Formula	System	Method	Remark	Result
a-In-Zn-O (cation ratio In:Zn = 2:1)	O atom (bonded to 2 In and 1 Zn; to 2 In and 2 Zn without the defect; 3.13 Å from the defect) at interstitial H (charge -1; as a hydroxyl; nearest metals In at 2.4 Å, In at 2.7 Å, In at 2.7 Å, In at 3.3 Å and In at 3.4 Å)	LAK on r2SCAN geometries	such values missed their lab check; a learned potential made the glass; it may ionize in a larger cell; metals trap two of the electrons, and in HSE06 such forms are almost never as stable as charge +1	C_Q (e²qQ/h) of ¹⁷O 2.59 MHz
amorphous In-Ga-Zn oxide (In:Ga:Zn = 5:1:6)	O atom (bonded to 3 In and 1 Zn; 3.58 Å from the defect) at interstitial H (charge -1; as a hydroxyl; nearest metals Zn at 2.4 Å, In at 2.4 Å, Zn at 2.4 Å, In at 2.5 Å and Zn at 2.9 Å)	LAK on r2SCAN geometries	such values missed their lab check; a learned potential made the glass; the structure isn't a minimum in HSE06; it may ionize in a larger cell; metals trap two of the electrons, and in HSE06 such forms are almost never as stable as charge +1	C_Q (e²qQ/h) of ¹⁷O 1.72 MHz
a-In-Ga-O (cation ratio In:Ga = 1:2)	O atom (bonded to 1 In and 2 Ga; 3.03 Å from the defect) at interstitial H (charge -1; as H on metal; nearest metals Ga at 1.8 Å, In at 2.0 Å, In at 2.7 Å, Ga at 3.2 Å and In at 3.4 Å)	LAK on r2SCAN geometries	such values missed their lab check; a learned potential made the glass; usually not the lowest form at this charge	C_Q (e²qQ/h) of ¹⁷O 4.39 MHz
amorphous indium gallium zinc oxide with an atomic ratio of In:Ga:Zn = 1:1:2	O atom (bonded to 1 In, 1 Ga and 1 Zn; 3.75 Å from the defect) at interstitial H (charge -1; as H on metal; nearest metals Ga at 1.7 Å, Zn at 1.8 Å, Zn at 2.3 Å, Ga at 2.4 Å and Ga at 3.5 Å)	r²SCAN	such values missed their lab check; a learned potential made the glass; usually not the lowest form at this charge	C_Q (e²qQ/h) of ¹⁷O 4.66 MHz; η (EFG) 0.57